r²SCAN+rVV10 run on a 6-atom Sb cluster on Si(111), with one H on each top Si atom, unreacted with the surface (remark: this method missed its lab check; rests on an intact structure that is metastable against reacting with the surface; the flat form isn't level) finished: energy of the heaped or upright form less the flat-lying form = -1.99 eV